Computed values

1. Cu₂Se₃ in #43: r²SCAN+rVV10 magnetic moment 0.00 μB per atom
2. KPb₂MgZnV₃O₁₂ in #73: r²SCAN+U magnetic moment 0.00 μB per atom
3. CeSbNTe₂ in #166: r2SCAN magnetic moment 0.00 μB per atom
4. Ga₂SeS in #10: r²SCAN+rVV10 magnetic moment 0.00 μB per atom
5. GeAs₄ in #166: vdW-DF3-opt2 magnetic moment 0.00 μB per atom
6. MgZn₂O₃ in #36: HSE06+D3 magnetic moment 0.00 μB per atom
7. UB₁₂ in #225: r2SCAN magnetic moment 0.00 μB per atom
8. PtI2 in Pmna: r2SCAN magnetic moment 0.00 μB per atom